Computed values

reaction Mo((CH3)3CN)2(N(CH3)2)2* → Mo((CH3)3CN)2(CH3NCH2)(N(CH3)2)* + H* on Mo(321) precovered with 3.0 N(CH3)2 per nm², 1.67 nm² surface supercell | rev-vdW-DF2 (remark: further bonds break past the saddle) | C-H distance in the transition state (breaking bond) 1.48 Å | magnitude of the transition state's imaginary frequency (rigid slab) 977 cm-1 | net Bader charge on the adsorbate in the transition state -2.08 e | zero-point correction to the forward barrier -0.19 eV
β-silicon nitride in P63/m, #176, In_Si, net charge -1 e | r2SCAN + T-matrix (remark: not checked against measurements; the defect's scattering is probably a little low; a charged defect's resonance can depend on the cell's size; this method makes the pure crystal's conductivity far too high) | lowest resonant phonon-scattering frequency (sharp or broad, from the scattering phase shifts) 3.5 THz
freestanding (112)-oriented tetragonal ZrO2 (P42/nmc) thin film with a thickness of 8 cation layers, Miller indices referred to a 3.6 × 3.6 × 5.2 Å cell, 3 NH3 adsorbed per 37 Å² surface cell on each side | r2SCAN+rVV10 (remark: not checked against measurements; the bare film is only metastable; it may have no barrier to the lower form; some molecules are loosely bound and turn easily; sensitive to the arrangement of H; only metastable) | change in ionisation energy from the bare film (from the bulk band edge, mean of both faces) -1.58 eV
Si–H bond-breaking reaction of the model silicon cluster SiH(SiH3)2-H with water in the aqueous phase, +6 explicit H2O, pure H2O, associative | PBE0-D3(BJ)/SMD//B3LYP-D4 (remark: this method missed its lab check; in ωB97M-V/SMD it lies below a neighboring minimum, so is no barrier from that side) | Gibbs energy of the first transition state relative to the separated reactants (Si-O forms and 2 H transfers, 25 °C) 93.8 kJ/mol